r²SCAN run on Na₃Sc₂AlSe₆ (C2/m) finished: energy separation between the two highest valence bands = 0.00 eV